SevenNet-l3i5+D3(BJ) (machine-learned potential) gives InGa5P6 (P3m1) a bulk modulus of 73 GPa. MACE-MPA-0 (machine-learned potential) gives SnSi3O8 (P2) a bulk modulus of 268 GPa.